Calculated properties

When Co on the Si site at the coincidence interface between B20 CoSi(001) and N-terminated TiN(111) (antisite coverage of 1 per 1.15 nm², lattice matching 6:15 (surface cells), θ = 0°, ε(TiN) = 1.5%, -2.4%) is calculated with RPBE (remark: the same calculation in r2SCAN missed its lab check; an idealized interface, with no sites tried inside the TiN; the host has moments that may be an artifact; the interface was relaxed in a higher electronic state), the Rice–Wang cohesion change ΔW_sep per antisite atom on the CoSi fracture surface (negative means embrittling, positive means strengthening) is 0.55 eV.
When Co incorporated on the Si sublattice where Si-terminated CoSi2(111) meets N-terminated WC-type TaN(0001) in a coincidence lattice (antisite coverage of 1 per 0.86 nm², lattice matching 7:12 (surface cells), θ = 10.9°, ε(TaN) = -2.2%, -2.2%) is calculated with RPBE (remark: the same calculation in r2SCAN missed its lab check; an idealized interface, with no sites tried inside the TaN; a lower structure may exist; the clean interface may be only metastable; the conductor would break within itself first; the fracture surfaces are metastable), the Rice–Wang cohesion change ΔW_sep per antisite atom on the CoSi2 fracture surface (negative means embrittling, positive means strengthening) is -0.55 eV.
We ran r²SCAN on Ru in place of Al at the Σ = 7 (321) symmetric tilt grain boundary (tilt axis [-111]) in CsCl-type RuAl (a single antisite in a boundary cell of area 1.00 nm²) (remark: not checked against measurements; the host has moments that may be an artifact) and found that its segregation energy at the free surface minus that at the interface per antisite atom (both negative if bound), with the antisite atom in its as-cleaved surface site is 0.35 eV, its change in the work of separation per area (antisite atom left where the cleavage finds it) is 0.06 J/m² and its free-surface segregation energy from a substitutional site in bulk RuAl (negative if bound) (antisite atom left where the cleavage finds it) is 0.05 eV.
We ran r²SCAN on Ni→Al substitution (Ni in place of Al) at the Σ3 (112)[1-10] symmetric tilt GB in CsCl-structure NiAl (a single antisite in a boundary cell of area 0.80 nm²) (remark: not checked against measurements) and found that its Rice-Wang embrittlement energy per antisite atom, negative if embrittling, antisite atom at the most stable site of either fracture surface is 0.38 eV, its change in the work of separation per unit area, antisite atom at its most stable site on either fracture surface is 0.08 J m⁻² and its ΔE_seg (free surface) for an antisite atom moving from a bulk NiAl substitutional site to its lowest-energy site on either fracture surface, negative if bound is -0.06 eV.